{"compound": "Sr4Mg4SiGe3", "space_group": "Pm", "method": "DFT-LDA", "energy of mixing from SrMgSi and SrMgGe in the Pnma structure [meV/atom]": -0.006}
{"compound": "GeMg2SiSr2", "space_group": "Pmc2_1", "method": "DFT-LDA", "energy of mixing from SrMgSi and SrMgGe in the Pnma structure [meV/atom]": -0.019}